Formula & Space group & Case & Method & Remark & Result \\
\hline
Nb$_4$AgAu$_{11}$ & Cm, #8 & distant pair & HSE06 & doubtful: it includes the strain energy of another functional's geometry & interaction energy of the pair (negative for attraction) -0.426 eV \\
Ag3CuAl2 & - & (110) film, about 9 Å thick (on the ordered crystal's own axes), with Au for the outermost Ag & HSE06 & - & calculated band gap 0.00 eV \\
(101) Fe$_4$CoGa surface & P4/mmm, #123 & 10.8 Å thick & N12 & - & density of states within about 0.2 eV of the Fermi level 0.812 states/eV per atom; spin polarisation near the Fermi level -53.38 %; largest spin moment on one atom 2.783 μB \\
(10$\bar{1}$1) Ba$_2$SeH$_2$ surface & P$\bar{3}$m1, #164 & 10.4 Å thick & GGA-PBEsol & - & electron affinity 0.84 eV \\
NbVO$_5$ & Pnma, #62 & substitutional hafnium on the vanadium site, substituted fraction x = 1/4 & r²SCAN & - & lattice constant a 12.08 Å; lattice constant b 5.618 Å; lattice constant c 7.046 Å; mean distance from the doped site to its 4 nearest neighbours 1.920 Å; change in volume per atom 3.550 % \\
TiRh$_2$Si & I4/mmm, #139 & - & GGA-PBEsol & - & density of states within about 0.4 eV of the Fermi level 0.531 states/eV per atom \\
(11$\bar{2}$0) Hf$_4$GePN$_2$ surface & P$\bar{6}$m2, #187 & 6.6 Å thick & HSE06 & doubtful: it includes the strain energy of another functional's geometry & surface energy 1.89 J/m² \\
Cd$_2$SnGeAs$_4$ & I$\bar{4}$2m, #121 & neutral cadmium antisite on the tin site, pure-element reservoirs, 32-atom supercell & HSE06 & doubtful: it includes the strain energy of another functional's geometry & formation energy 1.09 eV \\
Sr$_2$Ca$_2$Zn$_3$ & R$\bar{3}$m, #166 & neutral zinc-site vacancy (11-fold site), supercell size: 28 atoms & r²SCAN & - & density of states within about 0.4 eV of the Fermi level 0.797 states/eV per atom \\
MoRh$_6$Sn & P4/mmm, #123 & substitutional bismuth on the tin site, substituted fraction x = 1/4 & r²SCAN & - & lattice constant a 3.877 Å; lattice constant c 7.808 Å; mean distance from the doped site to its 12 nearest neighbours 2.827 Å; change in volume per atom 0.800 % \\
Ir2Rh & I4/mmm & (101) surface, 10.5 Å film & MS0 & - & work function 5.09 eV \\
(10$\bar{1}$1) Co$_2$Sb$_3$ surface & R$\bar{3}$c, #167 & 10.5 Å thick & LDA & - & work function 4.80 eV \\
ScTi2N2 & Immm & (010) surface, 6.2 Å film & GGA-PBEsol & - & surface energy 1.89 J/m² \\
LaCu2Sb2Se2O4 & Fmmm & Ni substituting for Cu, 1 in 6 & r²SCAN & doubtful: it includes the strain energy of another functional's geometry & substitution energy 0.09 eV \\
Mg6TeSe5 & C2/m & - & vdW-DF-cx & doubtful: it includes the strain energy of another functional's geometry & energy of mixing from MgSe and MgTe in the Fm-3m structure 16.82 meV/atom \\
MgAg$_2$Ga$_5$ & Pbam, #55 & neutral magnesium-site vacancy, supercell size: 32 atoms & GGA-PBEsol & - & mean outward shift of the defect site's first shell of neighbours -0.220 Å; largest shift of a host atom 0.800 Å \\